[LAK with a full core hole on r²SCAN geometries] amorphous InGaZnO4 with a low mass density of 4.75 g cm⁻³, O atom (neighbours Ga at 1.80 Å (which has 4 O), Zn at 1.90 Å (4 O), Zn at 2.01 Å (4 O); 1.72 Å from the defect) at an O vacancy (charge +2; the missing O was bonded to 1 In, 1 Ga and 1 Zn; nearest metals Zn at 1.7 Å, In at 2.3 Å, Ga at 2.3 Å, Ga at 3.3 Å and Zn at 3.5 Å) (remark: such values missed their lab check; a learned potential made the glass): O K-edge onset energy relative to that of the same atom in the defect-free cell = -0.17 eV, O K-edge XAS spectral centroid relative to that of the same atom in the absence of the defect = -0.30 eV